HSE run on non-crystalline Si0.4286N0.5714, substitutional P on the N site (PN), mean value for the sites sampled (remark: this method failed its lab check in oxides; a learned potential made the glass; the carrier often lies away from the defect) finished: (0/−1) level relative to the valence band maximum = 3.18 eV, (0/−1) level's depth below the conduction band minimum = 1.03 eV
HSE run on non-crystalline O60Sn20Zn20, interstitial C (C_i), mean value for the sites sampled (remark: this method failed its lab check; a learned potential made the glass; only 2 of 6 sites gave a value) finished: (+2/+1) level relative to the valence band maximum = 2.69 eV, (+2/+1) level's depth below the conduction band minimum = -0.11 eV, (+1/0) level relative to the valence band maximum = 2.32 eV, (+1/0) level's depth below the conduction band minimum = 0.26 eV
r²SCAN run on a-InGaZnO₄, Ga-site Te, mean over sites (remark: the same calculation in HSE06 failed its lab check; a learned potential made the glass) finished: (+3/+2) level relative to the valence band maximum = 0.89 eV, (+2/+1) level relative to the valence band maximum = 0.25 eV, (+3/+1) level relative to the valence band maximum = 0.57 eV
r²SCAN run on non-crystalline O66.67Zr33.33, substitutional Pt on the Zr site (PtZr), mean value for the sites sampled (remark: the same calculation in HSE06 failed its lab check; a learned potential made the glass) finished: (+1/0) level relative to the valence band maximum = 0.44 eV, (0/−1) level relative to the valence band maximum = 1.93 eV, (−1/−2) level relative to the valence band maximum = 1.83 eV, (−2/−3) level relative to the valence band maximum = 3.53 eV, (−3/−4) level relative to the valence band maximum = 3.00 eV, (0/−2) level relative to the valence band maximum = 1.88 eV
HSE run on non-crystalline N18.18O45.45Si36.36, substitutional Ga on the Si site (GaSi), mean value for the sites sampled (remark: this method failed its lab check in oxides; a learned potential made the glass; HSE06 spreads holes too much in silica; often metastable; the carrier often lies away from the defect) finished: (−1/−2) level relative to the valence band maximum = 5.39 eV, (−1/−2) level's depth below the conduction band minimum = 0.07 eV
r²SCAN run on non-crystalline O71.43Ta28.57, substitutional F on the O site (FO), mean value for the sites sampled (remark: the same calculation in HSE06 failed its lab check; a learned potential made the glass) finished: (+1/0) level relative to the valence band maximum = 3.65 eV, (0/−1) level relative to the valence band maximum = 3.77 eV, (+1/−1) level relative to the valence band maximum = 3.71 eV
r²SCAN run on amorphous LaAlO3, Zr on La's site, mean over sites (remark: the same calculation in HSE06 failed its lab check; a learned potential made the glass) finished: (+1/0) level relative to the valence band maximum = 3.67 eV, (0/−1) level relative to the valence band maximum = 3.99 eV, (+1/−1) level relative to the valence band maximum = 3.83 eV
r²SCAN run on non-crystalline Hf16.67O66.67Si16.67, substitutional Mn on the Si site (MnSi), mean value for the sites sampled (remark: the same calculation in HSE06 failed its lab check; a learned potential made the glass) finished: (+1/0) level relative to the valence band maximum = 0.84 eV, (0/−1) level relative to the valence band maximum = 1.78 eV, (−1/−2) level relative to the valence band maximum = 2.99 eV
HSE run on non-crystalline La18.18O63.64Si18.18, interstitial C (C_i), mean value for the sites sampled (remark: this method failed its lab check; a learned potential made the glass) finished: (−3/−4) level relative to the valence band maximum = 4.05 eV, (−3/−4) level's depth below the conduction band minimum = 1.79 eV, (+4/+2) level relative to the valence band maximum = 2.38 eV, (+4/+2) level's depth below the conduction band minimum = 3.45 eV, (+2/0) level relative to the valence band maximum = 3.55 eV, (+2/0) level's depth below the conduction band minimum = 2.29 eV
HSE run on non-crystalline O66.67Si33.33, substitutional Be on the Si site (BeSi), mean value for the sites sampled (remark: this method failed its lab check; a learned potential made the glass; HSE06 spreads holes too much in silica) finished: (0/−1) level relative to the valence band maximum = 2.78 eV, (0/−1) level's depth below the conduction band minimum = 4.71 eV, (−1/−2) level relative to the valence band maximum = 3.90 eV, (−1/−2) level's depth below the conduction band minimum = 3.60 eV
HSE run on non-crystalline O66.67Te33.33, interstitial N (N_i), mean value for the sites sampled (remark: this method failed its lab check; a learned potential made the glass) finished: (+1/−3) level relative to the valence band maximum = 1.86 eV, (+1/−3) level's depth below the conduction band minimum = 2.06 eV
HSE run on non-crystalline N40O20Si40, substitutional Br on the O site (BrO), mean value for the sites sampled (remark: this method failed its lab check in oxides; a learned potential made the glass) finished: (+1/0) level relative to the valence band maximum = 2.71 eV, (+1/0) level's depth below the conduction band minimum = 1.98 eV, (0/−1) level relative to the valence band maximum = 2.33 eV, (0/−1) level's depth below the conduction band minimum = 2.35 eV, (+1/−1) level relative to the valence band maximum = 2.52 eV, (+1/−1) level's depth below the conduction band minimum = 2.16 eV